r²SCAN run on niobium monocarbide (Fm-3m), interstitial B atom, lowest-energy site, B coordinated by 3 C and 1 Nb finished: B vibrational energy ħω (lowest of three modes, frozen host lattice) = 82 meV, second-lowest of the three local vibrational mode energies of B (host atoms fixed) = 82 meV, highest vibrational mode energy ħω of B (host atoms fixed) = 93 meV